formula; symmetry; case; functional; remark; computed largest gap near EF [eV]
Bi₂GaAlO₆; R3, rhombohedral; substitutional Sn impurity at the Bi site (site 1 of 2), 1-in-8 replacement; PBE0+D3(BJ)-ATM; doubtful; 2.112